First-principles data

## KAgCu2Cl4 (I222)
r2SCAN + SOC results
magnitude of the valence-band spin splitting: 0.00 meV
SOC-induced conduction-band spin splitting: 0.00 meV

## Li3Cd2AuO6 (C2/m)
r2SCAN + SOC results
magnitude of the valence-band spin splitting: 0.00 meV
valence-band spin-splitting constant: 0.00 eV Å
SOC-induced conduction-band spin splitting: 0.00 meV
conduction-band spin-splitting coefficient α: 0.00 eV Å

## BaCa2ZnO4 (Cmcm)
r2SCAN + SOC results
magnitude of the valence-band spin splitting: 0.00 meV
valence-band spin-splitting constant: 0.00 eV Å
SOC-induced conduction-band spin splitting: 0.00 meV
conduction-band spin-splitting coefficient α: 0.00 eV Å

## C10H12N4O3 (P21)
r2SCAN + SOC results
magnitude of the valence-band spin splitting: 0.00 meV
SOC-induced conduction-band spin splitting: 0.00 meV

## C11H8AuCl2N (Cc)
r2SCAN + SOC results
magnitude of the valence-band spin splitting: 5 meV
SOC-induced conduction-band spin splitting: 0.00 meV
conduction-band spin-splitting coefficient α: 0.08 eV Å

## Ca(ClO4)2·4H2O (P-1)
r2SCAN + SOC results
magnitude of the valence-band spin splitting: 0.00 meV
valence-band spin-splitting constant: 0.00 eV Å
SOC-induced conduction-band spin splitting: 0.00 meV
conduction-band spin-splitting coefficient α: 0.00 eV Å

## Sr3SnS4 (Pmmm)
r2SCAN + SOC results
magnitude of the valence-band spin splitting: 0.00 meV
valence-band spin-splitting constant: 0.00 eV Å
SOC-induced conduction-band spin splitting: 0.00 meV
conduction-band spin-splitting coefficient α: 0.00 eV Å

## KLaSe2 (P63/mmc)
r2SCAN + SOC results
magnitude of the valence-band spin splitting: 0.00 meV
valence-band spin-splitting constant: 0.00 eV Å
SOC-induced conduction-band spin splitting: 0.00 meV
conduction-band spin-splitting coefficient α: 0.00 eV Å